Computed values

Crystal, Symmetry, Case, Method, Remark, net magnetization [μ_B/atom]
RuZr2Sr3O9, "P4/mmm, no. 123", -, HSE, -, 0.14
ordered Cr2S1.5Se1.5, "R3, no. 146", uniaxial strain ∥ [0001]: +0.8%, LAK, -, 0.00
CoFeB2, "Pmn21, no. 31", +1.5% (010) biaxial strain, GGA-PBEsol, -, 0.25
VYAs2, "P4/mmm, no. 123", +3% (001) biaxial strain, rSCAN, -, 0.00
LiMnSb2, P4/nmm, -, GGA-PBEsol, -, 0.00
La2RuAlO6, P4/mmm, -, r²SCAN, doubtful, 0.09
Zn2NiMnTe4, "Pmm2, no. 25", -, GGA-PBE, "doubtful: the k-mesh, or the interpolation on it, may be too coarse", 0.41
VMoTe4, "P-6m2, no. 187", -, rev-vdW-DF2, -, 0.14